First-principles data

* Al3 In2 N6 Y1 [Cm], +1% biaxial (001) strain at constant perpendicular cell length: DFT (PBEsol) mean distance to the nearest neighbour 1.971 Å, shortest distance from Y to its first shell of neighbours 2.171 Å, longest distance from Y to its first shell of neighbours 2.234 Å